Computed values

r2SCAN+rVV10 predicts that Ba8Rh3Ag [R-3m] has an enthalpy of formation of -0.17 eV/atom.
DFT (r2SCAN) gives CoErGe₂ [Cmcm] an enthalpy of formation of -0.59 eV/atom.
DFT (r2SCAN) gives PtPd₂Sr [R3̄m] an enthalpy of formation of -0.59 eV/atom.
r2SCAN+rVV10 predicts that C₃H₁₆Cd₂N₂O₁₄S₃ [P1̄] has an enthalpy of formation of -0.99 eV/atom.
r2SCAN+rVV10 gives Ce₂CsSe₅ [Cmcm] an enthalpy of formation of -1.75 eV/atom.
DFT (r2SCAN) gives AgPtMg₂ [Pmmm] an enthalpy of formation of -0.56 eV/atom.
DFT (r2SCAN) gives NbO2F [P-1] an enthalpy of formation of -3.00 eV/atom.
DFT (r2SCAN) predicts that Cs₂PuP₂O₈ [P3̄m1] has an enthalpy of formation of -2.73 eV/atom.
DFT (r2SCAN) predicts that BaMg5Pd2 [Immm] has an enthalpy of formation of -0.41 eV/atom.
DFT (r2SCAN) predicts that CeFeSiN [P4/nmm] has an enthalpy of formation of -1.04 eV/atom.
DFT (r2SCAN) gives YAgS₂O₈ [P2₁/m] an enthalpy of formation of -1.94 eV/atom.
DFT (r2SCAN) predicts that Rh₂FeCa₂ [Immm] has an enthalpy of formation of -0.31 eV/atom.
r2SCAN+rVV10 gives IrInSe₃ [C2] an enthalpy of formation of -0.46 eV/atom.
DFT (r2SCAN) gives In₂AgZr₂ [C2/m] an enthalpy of formation of -0.23 eV/atom.
DFT (r2SCAN) predicts that V₂Zn₂O₇ [P1̄] has an enthalpy of formation of -2.23 eV/atom.
DFT (r2SCAN) predicts that V₃MnS₆ [P6₃22] has an enthalpy of formation of -1.12 eV/atom.